Compound	System	Theory	Electron affinity χ [eV]
MoWTe3S	two-dimensional structure	r2SCAN meta-GGA	3.91
BiSbSe3	two-dimensional structure	GGA-PBE	5.09
W2MoS6	two-dimensional structure	SCAN	4.03
PbO	sheet	GGA-PBEsol	2.47